Calculated properties

Q: What does r2SCAN+rVV10 give for the reaction Ru(dmbd)(CO)3 → C9H9O3Ru* + H* (by C-H scission; Ru(dmbd)(CO)3 = tricarbonyl(2,3-dimethylbutadiene)ruthenium) at a full inhibitor layer of ethanol (bound by EtOH → C2H5O* + ½ H2; 5.7 per nm²) on Ru (0001), bare (1.57 nm² periodic slab model) (remark: an unconfirmed saddle; the inhibitors move aside, over an unknown barrier)?
A: The net Bader charge of the reacting C atom at the TS is -0.17 e and the net Bader charge of the reacting H atom at the TS is -0.06 e.

Q: What does r2SCAN+rVV10 give for the reaction HfCp(NMe2)3 → C11H22HfN3* + H* (by C-H scission; HfCp(NMe2)3 = (cyclopentadienyl)tris(dimethylamido)hafnium) at a full inhibitor layer of butanethiol (bound by BuSH → C4H9* + S* + ½ H2; 2.7 per nm²), less one molecule per cell, on bare W(110) (1.48 nm² cell) (remark: an unconfirmed saddle)?
A: The net Bader charge of the reacting C atom at the TS is -0.50 e and the net Bader charge of the reacting H atom at the TS is -0.14 e.

Q: What does r2SCAN+rVV10 give for the reaction BH3(g) → BH2* + H* (dissociative adsorption; BH2 goes to the C atom and H to the Si atom) at an atom of a step's edge and a top atom bonded to it (bare Si and bare C) on H-covered 4H-SiC(000-1) with bilayer steps, apart from the reacting sites (2.62 nm² simulation cell)?
A: The net Bader charge of the reacting C atom at the saddle point is -2.82 e, the net Bader charge of the reacting Si atom at the saddle point is 2.76 e, the net Bader charge of the reacting B atom at the saddle point is 1.83 e and the net Bader charge of the reacting H atom at the saddle point is -0.65 e.

Q: What does r2SCAN+rVV10 give for the etch step (*CH2)SiF2(CH3) + HF(g) + H2O(g) → *CH3 + H2O(g) + SiF3(CH3)(g) (HF breaking the last Si-C back bond, with H2O as the proton's relay) on OH-terminated α-cristobalite SiO2(101) (4.9 single silanols/nm²) (in-plane supercell area: 1.63 nm2)?
A: The Bader charge of the reacting C at the TS is -1.42 e, the Bader charge of the reacting Si at the TS is 3.20 e, the Bader charge of the reacting F at the TS is -0.87 e and the Bader charge of the reacting O at the TS is -1.14 e.

Q: What does r2SCAN+rVV10 give for the reaction Hf(NEtMe)4 → C12H31HfN4* + H* (by C-H scission; Hf(NEtMe)4 = tetrakis(ethylmethylamido)hafnium) on Cu (111), bare (1.48 nm² periodic slab model)?
A: The net Bader charge of the reacting C atom at the TS is 0.56 e and the net Bader charge of the reacting H atom at the TS is -0.22 e.

Q: What does r2SCAN+rVV10 give for the reaction Mo(PhEt)2 → C16H19Mo* + H* (by C-H scission; Mo(PhEt)2 = bis(ethylbenzene)molybdenum) at a full inhibitor layer of trimethoxy(propyl)silane (bound by Si(nPr)(OMe)3 → SiC5H13O2* + CH2O* + ½ H2; 2.0 per nm²) on Mo (110), bare (1.54 nm² periodic slab model) (remark: an unconfirmed saddle)?
A: The net Bader charge of the reacting C atom at the TS is -0.29 e and the net Bader charge of the reacting H atom at the TS is -0.26 e.